DFT results

Compound, Space group, Case, measured, Method, Remark, Result
triclinic Mo24Se31, P-1, -, -, r2SCAN, -, formation energy -0.59 eV per atom
Zr2CuBi3, P-4m2, "(001) surface, sites: 1", -, "RPA, on RPBE's structures", -, adsorption energy of S in the RPA -1.08 eV
hexagonal Ag15Pd, P-6m2, -, -, r2SCAN+rVV10, -, bulk modulus 117 GPa
trigonal CeSc2In9B12O36, P-3, -, -, r2SCAN, -, calculated band gap 0.56 eV
orthorhombic AlZnPS, Pna2_1, -, -, r2SCAN, -, volume 20.1 Å³ per atom
rhombohedral InCd3SbTe3, R3m, -, -, r2SCAN+rVV10, -, formation energy -0.39 eV per atom
trigonal CuY2CsTe2Se2, P3m1, -, -, r2SCAN+rVV10, -, volume 30.2 Å³ per atom
tetragonal MgLiSb (101) surface, P4_2/mmc, -, -, r2SCAN+rVV10, -, surface energy 0.63 J/m²
monoclinic GeAs (20-1) surface, C2/m, -, -, r2SCAN, -, ionization potential 5.24 eV
monoclinic SnSc2Th2SiC, C2/m, -, -, r2SCAN, -, density 7.37 g/cm³; energy above competing phases -21 meV/atom; cohesive energy 5.87 eV/atom; states at Fermi level 0.57 per eV per atom
monoclinic Al5InZn3Se12, C2, -, -, r2SCAN+rVV10, -, density 4.55 g/cm³; energy above competing phases 24 meV/atom; cohesive energy 3.71 eV/atom
orthorhombic GeSi2Te4SeS, I2_12_12_1, -, -, an optimally tuned hybrid (PBE-based), -, tuned share of exact exchange at short range 32.4 %; spread of the Wannier function that it's tuned on 3.08 Å²
tetragonal HfY10N12, I4/mmm, -, -, r2SCAN, -, volume 14.6 Å³ per atom
tetragonal Ir8MgSc5Cs2Ge2, I4/mmm, -, -, r2SCAN+rVV10, -, formation energy -0.70 eV per atom
monoclinic Sn5In2Zn5N12, Pc, -, -, r2SCAN+rVV10, -, formation energy -0.15 eV per atom
rhombohedral Ta6Sc5N12, R-3m, -, -, PBEsol, -, shear modulus 200 GPa; Young's modulus 489 GPa
triclinic Y2Si2O7, P-1, -, "Y2Si2O7 (γ, P21/c): bulk modulus 112 GPa (ceramic)", r2SCAN+rVV10, -, bulk modulus 87 GPa
Zn7Al22O40, P1, -, -, r2SCAN, -, volume 9.4 Å³ per atom
triclinic Bi2Al31Sb15As16, P1, -, -, HSEsol, -, volume 25.8 Å³ per atom
tetragonal SrNa2TeI2 (001) surface, P4/nmm, -, -, "HSE06, as a correction to r2SCAN+rVV10", -, ionisation energy by HSE06 5.07 eV; electron affinity by HSE06 2.26 eV
triclinic MgLi10CsGeSb3S16, P-1, -, -, r2SCAN+rVV10, -, formation energy -1.02 eV per atom
tetragonal In2K5SbTe4S4, P-42m, -, -, r2SCAN+rVV10, -, volume 31.6 Å³ per atom
trigonal Ga3Zn5Th8Si10 (0001) surface, P3m1, -, -, r2SCAN, "on the second side of (0001), next to Si and Zn", barrier to splitting gaseous H2 in r2SCAN 0.93 eV; energy of H2's fragments side by side in r2SCAN 0.57 eV; transition-state energy for splitting H2 in r2SCAN 0.93 eV
triclinic BaCaO4, P-1, -, -, PBE0, -, volume 15.1 Å³ per atom